zinc-blende indium monoarsenide (F-43m) by DFT-PBEsol → d(As–In) for the 4 closest In atoms 2.65 Å
bixbyite In2O3 (Ia-3), As on O's site, charge +1, As relaxed off the site by DFT-HSE06 → distance r(As–In) to the 4th nearest In (counting atoms neighbouring As or its site before relaxation) 3.24 Å, longitudinal spring constant between arsenic and its 4th nearest indium atom among the neighbors of its relaxed and initial positions 0.8 eV/Å²